Formula; Case; Functional; Remark; log10(ν / s⁻¹) of the reaction out of the adsorbed state at 250 °C; log10 of the forward rate constant from the adsorbed state (s⁻¹) at 250 °C
a-SiO₂ (4.1 OH/nm²); "reaction O-H* + Hf(MeCp)2Me(OMe) → O-Hf(MeCp)2Me* + MeOH (Hf(MeCp)2Me(OMe) = methoxo(methyl)bis(methylcyclopentadienyl)hafnium) at a full inhibitor layer of acetic acid (bound by AcOH + OH* → C2H3O2* + H2O; 3.4 per nm²), in-plane cell area 1.45 nm², pressure of the gas 10 Pa"; transition-state theory on r2SCAN+rVV10; "not checked against measurements; a spectator ligand has slipped on or left its metal; from a constrained structure, not a true saddle; one patch of a glass that a learned potential made; the slab has a lower form; with estimated vibrations"; 10.1; -9.5